DFT results

Co4RuAl3 (P4mm) by PET-OMat-S (machine-learned potential) → bulk modulus B0 163 GPa
ordered Mg0.5Zn0.5Se0.5Te0.5 (Pmm2) by PBEsol → bulk modulus B0 48 GPa